Calculated properties

Task: estimate the HSE06 ΔSCF result for an O atom (bonded to 1 Zn at 1.98 Å and 2 In at 2.01 to 2.03 Å; 3.0 Å from the defect's centre; 1.0 Å into the amorphous InGaZnO4 from the interface) at an O vacancy (charge 0; 2.2 Å into the amorphous InGaZnO4 from the interface) in a stack of amorphous SiO2 film on amorphous InGaZnO4 (remark: atoms' shifts narrowly missed their lab check; one small model of the interface).
Answer: core-level O 1s binding-energy shift (relative to the same atom without the defect) 0.05 eV